Si substitution for Ti at the (131) TB of C54 TiSi<sub>2</sub>, one antisite atom per 0.73 nm², with a the shortest axis and c the longest by r2SCAN (remark: not checked against measurements) => lowest segregation energy, referenced to a substitutional site in bulk TiSi<sub>2</sub> (negative values favour segregation) -1.22 eV